## slab model of the monoclinic Hf0.5Zr0.5O2 (001) surface (P21/c, free-standing, 8 cation layers), Hf and Zr in alternate planes, with 2 H2O taken up on each face per 27 Å² cell
HSE06 on r2SCAN+rVV10 geometries results
remark: not checked against measurements; sensitive to the arrangement of H
absolute vacuum-level difference between the two surfaces: 0.31 eV
shift in bulk-based ionization potential from the bare-slab value (averaged over both surfaces): -1.35 eV

## a free-standing (111) film of 5 cation layers cut from monoclinic (P21/c) ZrO2, with 6 H2O taken up on each face per 49 Å² cell
LDA on r2SCAN+rVV10 geometries results
remark: not checked against measurements; some molecules are loosely bound and turn easily; sensitive to the arrangement of H
absolute vacuum-level difference between the two surfaces: 0.01 eV

## unsupported 6-cation-layer HfO2 (100) slab cleaved from the centrosymmetric orthorhombic Pbcn phase, indexed on a 4.9 × 5.7 × 5.2 Å cell, with 1 HF taken up on each face per 30 Å² cell
r2SCAN+rVV10 results
remark: not checked against measurements; sensitive to the arrangement of H
absolute vacuum-level difference between the two surfaces: 0.01 eV
shift in bulk-based ionization potential from the bare-slab value (averaged over both surfaces): 0.24 eV